Computed values

Compound & Space group & System & Functional & Remark & Result \\
\hline
MoC & P-6m2 & slip by [0001] on (01-10) & LDA on r²SCAN geometries & not checked against measurements & unstable stacking fault energy (relaxed only along the normal) 2557 mJ/m² \\
the gas-phase ion-pair formation e⁻ + CH3I → CH3⁺ + I⁻ + e⁻ & - & - & ωB97M-V//ωB97X-D3(BJ) & not checked against measurements & thermochemical threshold energy at 0 K 9.13 eV \\
gas-phase reaction Sn(OEt)4 + H2O → Sn(OH)(OEt)3 + EtOH & - & - & PBE0-D3(BJ) & - & magnitude of the transition state's imaginary frequency 947 cm-1; O-H distance in the transition state (breaking bond) 1.253 Å; Sn-O distance in the transition state (breaking bond) 2.114 Å; O-H distance in the transition state (forming bond) 1.175 Å; Sn-O distance in the transition state (forming bond) 2.154 Å \\
orthorhombic tungsten ditelluride (WTe$_{2}$) & #31 & r²SCAN geometry, a < b < c setting & PBEsol + Boltzmann transport with a constant mean free path & not checked against measurements; without dispersion, so weakly bound layers or chains may lie too far apart; its Fermi surface is small, so slight doping could change this greatly & transverse orbital magnetoresistance Δρ/ρ (averaged over three axes, with field times mean free path at 100 T nm) 3.3 %; transverse orbital magnetoresistance Δρ/ρ (averaged over three axes, with field times mean free path at 1000 T nm) 110 %; longitudinal orbital magnetoresistance Δρ/ρ (averaged over three axes, with field times mean free path at 100 T nm) 1.1 %; longitudinal orbital magnetoresistance Δρ/ρ (averaged over three axes, with field times mean free path at 1000 T nm) 13 % \\